## amorphous InGaZnO4 (cooled at 270 K/ps), Ga atom (bonded to 4 O; 2.72 Å from the defect) at interstitial H (charge -1; as H on metal; nearest metals Ga at 1.8 Å, Zn at 1.8 Å, Zn at 2.0 Å, Ga at 2.7 Å and In at 3.5 Å)
HSE06 on r2SCAN geometries results
remark: such values missed their lab check; a learned potential made the glass; usually not the lowest form at this charge
⁷¹Ga QCC (C_Q): 23.5 MHz

## abstraction reaction SiH3CH3 + OH → SiH3CH2 + H2O in the gas phase
transition-state theory with Eckart tunneling on PW6B95-D3(BJ)//ωB97X-D3(BJ) results
log₁₀ of the second-order rate constant (cm³ molecule⁻¹ s⁻¹) in the infinite-pressure limit at 100 °C: -11.3
log₁₀ of the second-order rate constant (cm³ molecule⁻¹ s⁻¹) in the infinite-pressure limit at 200 °C: -11.3
log₁₀ of the second-order rate constant (cm³ molecule⁻¹ s⁻¹) in the infinite-pressure limit at 300 °C: -11.3
log₁₀ of the second-order rate constant (cm³ molecule⁻¹ s⁻¹) in the infinite-pressure limit at 400 °C: -11.3